Computed values

Ag2CuIn (space group Imm2); HSE12s; density of states within about 0.2 eV of the Fermi level 0.251 states/eV per atom; mean Fermi velocity 14.12 10⁵ m/s
Al3Au2Y (space group P6/mmm); r2SCAN+SOC; density of states within about 0.2 eV of the Fermi level 0.248 states/eV per atom
Te3Ti (space group P4/mmm); HSE06; density of states within about 0.2 eV of the Fermi level 0.291 states/eV per atom; spin polarisation near the Fermi level 26.05 %; elastic constant C11 80.27 GPa; elastic constant C12 79.95 GPa; elastic constant C13 11.61 GPa; elastic constant C33 114.8 GPa
IrLa2Ni (space group R3m); HSE06+D3(BJ); density of states within about 0.2 eV of the Fermi level 0.725 states/eV per atom